fluorinated bixbyite Y2O3(111) at a bridging F coverage of 3.1 nm⁻², C atom (in C2H3O2; bonded to 2 O and C) of reacted acetic acid (split into C2H3O2 (on Y) and H (on O)), adsorbed at a surface density of 0.52 × 10¹⁴ per cm²; r²SCAN on r²SCAN+rVV10 geometries (remark: other products may be lower; less sure, as electrons probably drifted into a level that the hole pulls down); Bader atomic charge q(C) in the core-hole final state, hole charge counted 0.44 e; number of electrons gained by the adsorbate on core-hole formation from Bader analysis, which overestimates the charge transfer 0.29
pristine (010) facet of Pnma NiSi (smallest lattice constant b), C atom (in C8H24N4Ta; bonded to 3 H and N; one of 8 alike) of reacted Ta(NMe2)5 (split into C8H24N4Ta (on Ni and Si) and C2H6N (on Ni and Si)), adsorbed at a surface density of 0.44 × 10¹⁴ per cm²; r²SCAN on r²SCAN+rVV10 geometries (remark: the thin slab distorts; the surface is metastable, as it has a lower form; other products may be lower; a charge-transfer final state, so the main line may lie higher); Bader atomic charge q(C) in the core-hole final state, hole charge counted -0.76 e; number of electrons gained by the adsorbate on core-hole formation from Bader analysis, which overestimates the charge transfer 0.72
θ-TaN(0001), with a full layer of NH in the places of the next N, C atom (in C6H18HfN3; bonded to 3 H and N; one of 6 alike) of the adsorbed product of the step N-H* + Hf(NMe2)4 → N-Hf(NMe2)3* + HNMe2, adsorbed at a surface density of 1.12 × 10¹⁴ per cm²; r²SCAN on r²SCAN+rVV10 geometries (remark: an idealized termination; the program warned about the relaxation's electronic state; the product may have lower forms); ground-state partial charge on C from Bader analysis 0.38 e; difference between the highest and lowest initial-state C 1s shifts of like atoms 0.47 eV
beta-Si3N4 (10-10) (clean surface), C atom (in C6H17HfN3; bonded to 3 H and N; 4.6 Å above the adsorbate-free surface's top heavy atom; one of 3 alike) of reacted Hf(NMe2)4 (split into C6H17HfN3 (on N and Si), H (on N) and C2H6N (on Si)), adsorbed at a surface density of 0.76 × 10¹⁴ per cm²; r²SCAN on r²SCAN+rVV10 geometries (remark: other products may be lower); ground-state partial charge on C from Bader analysis 0.36 e; Bader atomic charge q(C) in the core-hole final state, hole charge counted -0.77 e; number of electrons gained by the adsorbate on core-hole formation from Bader analysis, which overestimates the charge transfer 0.22; difference between the highest and lowest initial-state C 1s shifts of like atoms 0.28 eV
fluorinated (-111) face of monoclinic-phase HfO2 carrying 18.3 fluorine atoms per square nanometer, C atom (bonded to 3 H and N; one of 3 alike) of intact adsorbed NMe3, adsorbed at a surface density of 0.76 × 10¹⁴ per cm²; r²SCAN on r²SCAN+rVV10 geometries (remark: the surface is metastable, as it has a lower form; a bond of the surface opens); ground-state partial charge on C from Bader analysis 0.27 e; Bader atomic charge q(C) in the core-hole final state, hole charge counted -0.81 e; number of electrons gained by the adsorbate on core-hole formation from Bader analysis, which overestimates the charge transfer 0.11; difference between the highest and lowest initial-state C 1s shifts of like atoms 0.16 eV
4H-SiC [P63mc], Cl on C's site next to interstitial O, 4H polytype, charge -1, on the C site with 4 Si at 1.89 Å; DFT-r2SCAN; Bader charge on a single C atom at 3.5 Å from the defect centre -2.75 e; average net Bader charge of 2 carbon atoms at a distance of 3.6 Å from the defect centre -2.79 e; Bader charge on a single C atom at 3.8 Å from the defect centre -2.71 e; average net Bader charge of 2 silicon atoms at a distance of 4.5 Å from the defect centre 2.76 e; Bader charge on a single C atom at 4.8 Å from the defect centre -2.72 e
pristine Ir(111), C atom (bonded to 3 H and C) of intact adsorbed HNEtMe, adsorbed at a surface density of 0.98 × 10¹⁴ per cm²; r²SCAN on r²SCAN+rVV10 geometries; ground-state partial charge on C from Bader analysis -0.06 e; Bader atomic charge q(C) in the core-hole final state, hole charge counted -1.12 e; number of electrons gained by the adsorbate on core-hole formation from Bader analysis, which overestimates the charge transfer 0.35
silanol-terminated SiO2 (α-cristobalite, (101) face) with 4.9 single ≡Si–OH sites per nm², C atom (bonded to 3 C and Sc; one of 2 alike) of intact adsorbed Sc(MeCp)3, adsorbed at a surface density of 0.61 × 10¹⁴ per cm²; r²SCAN on r²SCAN+rVV10 geometries (remark: partly dissociated, with a bond stretched by over 18%); ground-state partial charge on C from Bader analysis -0.18 e; Bader atomic charge q(C) in the core-hole final state, hole charge counted -1.25 e; number of electrons gained by the adsorbate on core-hole formation from Bader analysis, which overestimates the charge transfer 0.07; difference between the highest and lowest initial-state C 1s shifts of like atoms 0.09 eV